With r2SCAN and r2SCAN+rVV10, we obtain for rhombohedral GaCdSbSe in R3m, no. 160 a highest infrared-active longitudinal optical mode frequency of 247 cm-1.
With DFT (r2SCAN), we obtain for monoclinic Ti3PbO7 in P21/m, no. 11 a highest infrared-active longitudinal optical mode frequency of 906 cm-1.
With r2SCAN and r2SCAN+rVV10, we obtain for orthorhombic Te2SeO7 in Pmn21, no. 31 a highest infrared-active longitudinal optical mode frequency of 933 cm-1.
Calculations on monoclinic Mg2SrBa3Si4O14 in Cm, no. 8 with DFT (r2SCAN) yield a highest infrared-active longitudinal optical mode frequency of 1059 cm-1.
Calculations on triclinic arsenic oxide trifluoride in P1, no. 1 with r2SCAN and r2SCAN+rVV10 yield a highest infrared-active longitudinal optical mode frequency of 942 cm-1.
Calculations on rhombohedral Ba2MnB2O6 in R-3m, no. 166 with r2SCAN+U and HSE06 yield a highest infrared-active longitudinal optical mode frequency of 1331 cm-1.
With r2SCAN+U+rVV10 and HSE06, we obtain for monoclinic MnSn2B2O6 in C2/m, no. 12 a highest infrared-active longitudinal optical mode frequency of 1403 cm-1.
Calculations on NiPS3 in C2/m with r2SCAN+rVV10 and PBEsol+U yield a highest infrared-active longitudinal optical mode frequency of 592 cm-1.
Calculations on orthorhombic In5Ba2As5 in Pnma, no. 62 with r2SCAN and r2SCAN+rVV10 yield a highest infrared-active longitudinal optical mode frequency of 216 cm-1.
With r2SCAN and r2SCAN+rVV10, we obtain for triclinic Sn2ZnBaF8 in P-1, no. 2 a highest infrared-active longitudinal optical mode frequency of 477 cm-1.
Calculations on orthorhombic AgYCaTe2Se in Cmcm, no. 63 with r2SCAN and r2SCAN+rVV10 yield a highest infrared-active longitudinal optical mode frequency of 208 cm-1.
Calculations on monoclinic silver sulfocyanide with DFT (r2SCAN) yield a highest infrared-active longitudinal optical mode frequency of 2196 cm-1.
Calculations on rhombohedral MgSb2Te4 in R-3m, no. 166 with r2SCAN and r2SCAN+rVV10 yield a highest infrared-active longitudinal optical mode frequency of 242 cm-1.
Calculations on triclinic V8BaO16 in P-1, no. 2 with PBEsol+U yield a highest infrared-active longitudinal optical mode frequency of 724 cm-1.
Calculations on Ba2InGaS5 in Cmc21 with r2SCAN and r2SCAN+rVV10 yield a highest infrared-active longitudinal optical mode frequency of 393 cm-1.
Calculations on orthorhombic perovskite barium hafnium sulfide with DFT (r2SCAN) yield a highest infrared-active longitudinal optical mode frequency of 360 cm-1.
With DFT (r2SCAN), we obtain for elpasolite cesium sodium yttrium fluoride in Fm-3m, no. 225 a highest infrared-active longitudinal optical mode frequency of 453 cm-1.
Calculations on monoclinic vanadium(IV) oxide in C2/m, no. 12 with r2SCAN+U and HSE06 yield a highest infrared-active longitudinal optical mode frequency of 923 cm-1.
With DFT (r2SCAN), we obtain for CaAlPO in Pmc21 a highest infrared-active longitudinal optical mode frequency of 725 cm-1.
Calculations on orthorhombic ZnErCsSe3 in Cmcm, no. 63 with r2SCAN and r2SCAN+rVV10 yield a highest infrared-active longitudinal optical mode frequency of 247 cm-1.
With r2SCAN and HSE06, we obtain for YbO(OH) in P21/m a highest infrared-active longitudinal optical mode frequency of 3809 cm-1.
With DFT (r2SCAN), we obtain for monoclinic zinc diselenite in C2/c, no. 15 a highest infrared-active longitudinal optical mode frequency of 910 cm-1.
Calculations on MgCoSnO4 in Imma with r2SCAN+U and HSE06 yield a highest infrared-active longitudinal optical mode frequency of 693 cm-1.
Calculations on rhombohedral ScRbO2 in R-3m, no. 166 with DFT (r2SCAN) yield a highest infrared-active longitudinal optical mode frequency of 601 cm-1.